Computed values

Compound; Symmetry; System; Theory; Remark; Result
rutile TiO2 with 1 Bi for Ti and 1 Ta for Ti in 16 formula units; -; lowest arrangement found, stress-free, space group C2, the ideal rutile cell's axes a ≤ b; DFT (LDA); "not checked against measurements; the rutile cell can't hold a distortion that may lower it; functionals disagree on how polar it is; undoped rutile TiO2 comes out much too soft; includes local shifts around the defects"; "average Ti polar off-centering along a 0.013 Å; mean polar displacement Δ_Ti along b 0.013 Å; average polar displacement of Ti along c 0.000 Å"
clean W(110) surface; -; "surface W atom (bonded to 10 W, and to F of the adsorbate; 0.1 Å above the adsorbate-free surface's top heavy atom; one of 7 alike) beside the adsorbed product of the step WF5* → WF4* + F* (earlier: WF6 dissociates at its bond to F), coverage 0.88 per nm²"; RPBE ΔSCF on r2SCAN+rVV10 geometries; "its lab check passed, but had no case like this; the product may have lower forms"; "W 4f7/2 binding energy (referenced to the Fermi level, calibrated to one measured line) 31.44 eV; W 4f7/2 binding energy shift relative to the substrate peak 0.05 eV"
rutile SnO2; P42/mnm; N incorporated on the O sublattice neighboring Zn incorporated on the Sn sublattice (N_O–Zn_Sn), charge +3, C1 symmetry, local vibrational mode: the highest of 3; HSE06 at r2SCAN's lattice; its lab check passed, but had no case like this; harmonic wavenumber 1371 cm-1
baddeleyite (ZrO2); -; Ru incorporated on the Zr sublattice (Ru_Zr), charge -1, spin 1/2, about C1 symmetry, nucleus: O with 3 Zr at 2.09 to 2.15 Å, 2.72 Å from the atom with the most spin; hybrid DFT (HSE06); -; "¹⁷O hyperfine coupling (A_xx + A_yy + A_zz)/3 -22.5 MHz; axial component of the ¹⁷O hyperfine tensor, (A∥ − A_iso)/2 -5.70 MHz; quadrupolar coupling constant χ of oxygen-17 1.46 MHz; asymmetry of the EFG tensor 0.46; Voronoi spin population of the atom 0.038 electrons; s-orbital spin population in the atom's PAW sphere 0.003 electrons"
cubic CaF2; Fm-3m; F vacancy defect (Vac_F), net spin 1 μB at charge 0 and 0 μB at charge -1; DD-r2SCAN; such values missed their lab check; "vertical emission energy for radiative capture of an electron by the defect in charge state 0 0.42 eV; vertical optical ionization energy, electron to the conduction band, initial charge state -1 3.05 eV; vertical PL energy, valence band hole captured by the defect at q = -1 9.72 eV; vertical photoionisation energy for hole release from charge state 0 12.35 eV"
gaseous NbCl4(OtBu); -; name: (tert-butoxo)tetrachloroniobium; ωB97X-D3(BJ); -; "minimum Nb–Cl distance between central atom and ligand 2.296 Å; largest Nb–Cl separation between centre and ligand 2.339 Å; niobium–oxygen distance 1.777 Å; minimum bond angle θ(Cl–Nb–Cl) 87 °; largest angle subtended at Nb by two Cl atoms 168 °; narrowest Cl–Nb–O angle 95 °"
H-terminated Si(100)-(2×1) (one H per dimer atom); -; band of the bend of SiH bonded to three Si (2 modes per cell) at the reacting site after the step Si-H* + HfI4 → Si-HfI3* + HI, 1.2 nm² cell; r2SCAN+rVV10; "not checked against measurements; the product may have lower forms"; IR intensity per cell from the dynamic dipole normal to the surface 0.3 km/mol
reaction Ru(cymene)(chd)* → Ru(cymene)* + chd* on Ru(10-15) precovered with 11.8 H per nm²; -; 1.69 nm² cell, chd: 1,3-cyclohexadiene, cymene: p-cymene; r2SCAN+rVV10//rev-vdW-DF2; "the same calculation in rev-vdW-DF2 missed its lab check on clean surfaces' barriers; an adsorbate's ring lies on the surface, and has nearly left its metal; an adsorbed state may be short-lived; it may split as it lands; the barrier may be far too high, as the path may not begin at the reactant's lowest pose"; forward activation barrier from the adsorbed reactant 0.29 eV
zinc-blende AlAs; -; C incorporated on the As sublattice neighboring H at an interstitial site (C_As–H_i), charge -2; DFT (r2SCAN); "such values missed their lab check, which had only other elements; one k-point can split like atoms by about 0.3 eV"; "ΔE_B(Al 2p) relative to the perfect crystal (initial state, mean of 2 atoms 1.4 Å from the defect centre) -0.95 eV; ΔE_B(Al 2p) relative to the perfect crystal (initial state, mean of 2 atoms 2.9 Å from the defect centre) -0.82 eV; ΔE_B(Al 2p) relative to the perfect crystal (initial state, mean of 2 atoms 3.6 Å from the defect centre) -0.67 eV"
cubic ordered Mg0.75Cd0.25Te; P-43m; Mo at an interstitial site (Mo_i), an ordered alloy; hybrid DFT (HSE06); -; "shortest Mo–Te separation, defect charge +3 2.96 Å; shortest Mo–Te separation, defect charge +2 2.96 Å; shortest Mo–Te separation, defect charge +1 2.85 Å; shortest Mo–Cd separation, defect charge 0 2.71 Å"
SiH3SiH2 adsorbed on Si-terminated Mo3Si(110) precovered with 7.4 Br per nm²; -; 1.35 nm² cell; r2SCAN+rVV10//rev-vdW-DF2; "the same calculation in rev-vdW-DF2 missed its lab check on clean surfaces; the layer rearranges into a higher form than its reference, and a lower one may exist; an adsorbed state may be short-lived; an adsorbate has partly split"; change in adsorption energy relative to the clean surface (positive = weaker binding) 2.21 eV
Si (Fd-3m) doped with 0.781 at.% substitutional In (3.9×10²⁰ cm⁻³); -; periodic array of neutral dopants, at the undoped r2SCAN lattice, no spin-orbit coupling; LAK on r2SCAN geometries; not checked against measurements; "height of the valence-band maximum (VBM) above the Fermi energy 0.148 eV; energy difference between the conduction band edge and the Fermi level (E_c − E_F) 1.145 eV"
bond scission in SiH3CH3* yielding SiH2CH3* + H* on Si-terminated NiSi2(111) after adsorption of an additional 15.6 Si atoms nm⁻²; -; 1.15 nm² cell; harmonic transition-state theory on RPBE//rev-vdW-DF2; the reactant is unbound in this method, so this means little; "log10 of the rate constant of the forward reaction in s⁻¹ at 200 °C 1.6; log10 of the rate constant of the forward reaction in s⁻¹ at 300 °C 3.3; log10 of the rate constant of the forward reaction in s⁻¹ at 400 °C 4.6"
oxidation by aqueous ClO⁻ of the Si-Si back bond of SiF-Si at a corner of an H-capped Si10 cluster ((111) model); -; 3 further explicit waters, etchant at 1 mol/L, multistep oxidation; ωB97M-V/C-PCM//B3LYP-D4; this method missed its lab check; "G(reactant complex) − G(separated reactants) at 25 °C 33.1 kJ/mol; Gibbs free energy change for forming the intermediate adduct from the separated reactants at 25 °C 22.5 kJ/mol; Gibbs energy of the second transition state relative to the separated reactants (Si-O forms, Si-Si breaks and O-Cl breaks, 25 °C) 29.0 kJ/mol; G_rel of the product complex (25 °C, reference: infinitely separated reactants) -458.5 kJ/mol"
a-InGaZnO (In:Ga:Zn = 5:1:6); -; "Zn atom (bonded to 5 O; 3.48 Å from the defect) at an O vacancy (charge +2; the missing O was bonded to 2 In and 2 Zn; nearest metals Zn at 2.1 Å, In at 2.2 Å, In at 2.3 Å, Zn at 2.4 Å and Zn at 3.2 Å)"; HSE06 on r2SCAN geometries; "such values missed their lab check; a learned potential made the glass"; electric quadrupole interaction constant C_Q(⁶⁷Zn) 11.2 MHz
W diffusion along the coincidence interface of Ru(0001) with N-terminated wurtzite AlN(000-1); -; matched at 4:3 surface cells, rotated by 30°, AlN strained by 0.5% and 0.5%; RPBE; "the same calculation in r2SCAN missed its lab check; an idealized interface"; "E_a along [2-1-10], with any defect formation energy included 2.90 eV; E_a along [01-10], with any defect formation energy included 2.90 eV; activation energy in the easiest direction minus the bulk value -2.01 eV; Q_gb − Q_v + E_seg (minimum over directions, E_seg < 0 for segregation) -2.35 eV"